First-principles data

- magnesia, at 1.5 GPa: DFT-PBEsol directionally averaged hole effective mass (harmonic mean) 0.845 m_e, G_VRH 128.4 GPa, Young's modulus E in the Hill approximation 305.4 GPa, C11 305.5 GPa, C12 92.78 GPa; vs observed: MgO (Fm-3m) at ambient pressure: C11 289.2 GPa (single crystal, 298 K); MgO (NaCl type, Fm-3m) at ambient pressure: C12 95.08 GPa (single crystal, 298 K, adiabatic); MgO (cubic, Fm-3m) at ambient pressure: shear modulus 128 GPa (polycrystal, 293 K), Young's modulus 320 GPa